First-principles data

Within HSE06, monoclinic CaNi₂O₄ (space group P2/c) is found to have a calculated energy band gap of 2.24 eV.